First-principles data

crystal, symmetry, system, theory, density of electronic states g(E) within roughly 0.2 eV on either side of the Fermi level [states/eV per atom], E_strain [meV atom⁻¹], avg. in-plane stress (+ = tension) [GPa]
ZnCdO2, P4/mmm, "+3.6% biaxial strain in the (100) plane, other dimensions held", rev-vdW-DF2+U, 0.129, 28.49, 10.41